{"formula": "Co3Pt6CuNi2", "sg": "C2/m", "xc": "MACE-MPA-0 (machine-learned potential)", "ΔHf [eV atom⁻¹]": -0.06}
{"formula": "BaHfSe3", "sg": "#2", "xc": "GGA-PBEsol", "ΔHf [eV atom⁻¹]": -1.63}
{"formula": "AuPdZr4", "sg": "#65", "xc": "AM05", "remark": "doubtful: it includes the strain energy of another functional's geometry", "ΔHf [eV atom⁻¹]": -0.44}
{"formula": "NaSeTeTl", "sg": "#24", "xc": "SevenNet-0 (machine-learned potential)", "remark": "doubtful: it relaxed to a cell whose proportions differ from the given one's by over 8%", "ΔHf [eV atom⁻¹]": -0.49}
{"formula": "LuIn4GaN6", "sg": "C2/m", "xc": "r2SCAN meta-GGA", "ΔHf [eV atom⁻¹]": -0.28}
{"formula": "F2OSe2Sr2Zn2", "sg": "#139", "xc": "GGA-PBEsol", "ΔHf [eV atom⁻¹]": -2.17}
{"formula": "Al4Sc5Y", "sg": "#123", "xc": "PET-OMat-S (machine-learned potential)", "ΔHf [eV atom⁻¹]": -0.35}
{"formula": "As3Ba2BiCa2Zn2", "sg": "#8", "xc": "GGA-PBEsol", "ΔHf [eV atom⁻¹]": -0.92}
{"formula": "Fe2La2O3S2", "sg": "#139", "xc": "WC", "remark": "doubtful: it includes the strain energy of another functional's geometry", "ΔHf [eV atom⁻¹]": -2.15}
{"formula": "Mg4NiTl", "sg": "#97", "xc": "r²SCAN+rVV10", "ΔHf [eV atom⁻¹]": 0.01}
{"formula": "NbRu7", "sg": "Fmm2", "xc": "PET-MAD-S 1.6 (machine-learned potential)", "ΔHf [eV atom⁻¹]": -0.10}
{"formula": "Ag2CuSnTe4", "sg": "#121", "xc": "TM", "remark": "doubtful: it includes the strain energy of another functional's geometry", "ΔHf [eV atom⁻¹]": 0.00}